Task: estimate the r2SCAN+rVV10 result for As8Bi22MoTe24Y [#8].
Answer: calculated density 7.55 g cm⁻³, energy relative to the most stable decomposition products 108 meV per atom and E_coh 2.87 eV atom⁻¹

Task: estimate the r²SCAN result for B2CCo4Y [#65].
Answer: calculated density 6.81 g cm⁻³, energy relative to the most stable decomposition products 92 meV per atom, E_coh 5.63 eV atom⁻¹ and total DOS at the Fermi energy 0.59 per eV per atom

Task: estimate the r²SCAN result for K2S2Se3ThZn2 [#63].
Answer: calculated density 4.44 g cm⁻³, energy relative to the most stable decomposition products 44 meV per atom and E_coh 3.88 eV atom⁻¹

Q: What does r²SCAN give for Ga4C3 [R-3m]?
A: The calculated density is 6.06 g cm⁻³ and the E_coh is 4.42 eV atom⁻¹.

Task: estimate the r2SCAN+rVV10 result for I6In6Pb11SnTe12 [#3].
Answer: calculated density 6.94 g cm⁻³, energy relative to the most stable decomposition products 42 meV per atom and E_coh 3.02 eV atom⁻¹

Task: estimate the r²SCAN result for scandium(III) telluride (Sc2Te3) [#15].
Answer: calculated density 5.18 g cm⁻³, energy relative to the most stable decomposition products -50 meV per atom and E_coh 4.41 eV atom⁻¹
Measurements on Sc2Te3 (phase not stated) find a density of 5.29 g/cm³ and a cohesive energy of 4.38 eV per atom (heats of formation).

Task: estimate the r²SCAN result for Hf7Sn4C5 [P-3m1] (no spin).
Answer: calculated density 11.14 g cm⁻³, E_coh 6.71 eV atom⁻¹ and total DOS at the Fermi energy 0.358 per eV per atom

Q: What does r²SCAN give for KHf7NbC2N8 [Pm]?
A: The calculated density is 9.56 g cm⁻³, the energy relative to the most stable decomposition products is 53 meV per atom, the E_coh is 7.13 eV atom⁻¹ and the total DOS at the Fermi energy is 0.11 per eV per atom.